First-principles data

AlN(10-10) with one NH2 on each surface Al atom and one H on each surface N atom, surface N atom (bonded to 3 H and Al; donating an H bond to Cl, donating an H bond to N; 0.1 Å above the adsorbate-free surface's top heavy atom) beside reacted HCl (split into Cl (with no bond to the surface) and H (on N)), coverage 1.08 per nm² by r²SCAN ΔSCF on r²SCAN+rVV10 geometries (remark: its lab check passed, but had no case like this; other products may be lower) → BE(N 1s) relative to E_vac of the surface prior to adsorption (single-line experimental calibration) 404.02 eV, N 1s BE shift from the substrate signal 3.16 eV, initial-state contribution to the N 1s core-level shift relative to the substrate peak 1.81 eV, N 1s core-level shift from the substrate line (final-state part only) 1.35 eV
Rh(OH)⁺ formation from gas-phase RhF(OH) (e⁻ + RhF(OH) → Rh(OH)⁺ + F + 2e⁻) by r²SCAN-D4//ωB97X-D3(BJ) (remark: not checked against measurements; a ground state's spin is unsure) → reaction threshold energy from thermochemistry at 0 K 12.77 eV
α-cristobalite SiO2 (101) with silanol number α_OH = 4.9 nm⁻² (single silanols), P atom (bonded to 5 F, and to O of the surface) of intact adsorbed PF5, coverage 0.61 per nm² by PBEsol ΔSCF on r²SCAN+rVV10 geometries (remark: not checked against measurements; at best metastable, as a reacted form is lower) → P 2p3/2 core-level shift with respect to P bound to 5 F atoms in gaseous PF5 -1.91 eV
mono-H-terminated Si(100)-(2×1) (one H bonded to each dimer atom), etch step H(g) → H (on its neighbour Si), with the surface's Si-Si parted (the first reaction of H• near the Si-Si dimer bond of (*O)(*Si)(*SiH)SiH; O inserted in one of its back bonds), 1.18 nm² cell by r²SCAN+rVV10 → zero-point contribution to the reaction energy, referenced to the separated reactants and taken to the product 0.18 eV
cyclo[CCCH2CH2CHCHCH2CH]_ad + O_ad → cyclo[CCCH2CH2CCHCH2CH]_ad + OH_ad on the (211) surface of Rh by harmonic transition-state theory on RPBE//rev-vdW-DF2 → log10 of the forward reaction rate per site in s⁻¹ at unit coverages and 200 °C -5.2, log10 of the forward reaction rate per site in s⁻¹ at unit coverages and 300 °C -2.0, log10 of the forward reaction rate per site in s⁻¹ at unit coverages and 400 °C 0.3, log10 of the reverse rate coefficient in s⁻¹ per surface site at 300 °C, for unit coverages of the reacting species 0.3
polar orthorhombic (Pca21) Hf0.5Zr0.5O2 with Bi on 12.5% of the cation sites and compensating vacancies on 3.12% of the O sites, stress-free, one quasi-random Hf14Zr14Bi4O62 cell by r²SCAN+rVV10 → ECN of O 3.2, average bond distance of O to its bonded neighbors 2.139 angstrom
SnO2:P (P42/mnm, 6.25% of the Sn sublattice, [P] = 1.7×10²¹ cm⁻³), periodic array of neutral dopants, at the undoped r2SCAN lattice, no spin-orbit coupling by LAK on r²SCAN geometries (remark: not checked against measurements) → doped-to-undoped band velocity ratio at the Fermi surface, corrected for supercell band folding 1, unfolded spectral weight at the Fermi level 93 %, P character of the band at the Fermi surface 3.7 %, projected weight of the undoped band on the atom to be replaced, at the Fermi surface 3.4 %
wurtzite Al0.75Sc0.25N with 4.17% Ca and 4.17% Zr on the cation sublattice, stress-free, one quasi-random Al32Sc12Zr2Ca2N48 cell by r²SCAN (remark: the same calculation in r2SCAN+rVV10 missed its lab check) → squared thickness-mode coupling factor k_t² 15.9 %